Simulation summary

Rb2CaCl2I2 (I4/mmm) was studied in DFT-HSE06, where its computed energy gap equals 5.15 eV.

Within GAM, LaIrPt (P-6m2) (on the lattice of LaIrNi) is found to have a density of states within about 0.2 eV of the Fermi energy of 0.391 states/eV per atom and an average v$_F$ of 1.932 10⁵ m/s.

Within OFR2, Mg2ZnCdTe4 (Pm) (+1.2% biaxial strain in the (001) plane) is found to have a cell volume per atom of 32.3 Å3/atom.

2H-tungsten disulfide (P6$_3$/mmc, No. 194) (biaxial ε$_∥$ = +0.75%, (0001) plane) was studied in rev-vdW-DF2, where its strain energy equals 1.559 meV/atom and its average in-plane stress (tensile positive) equals 2.132 GPa.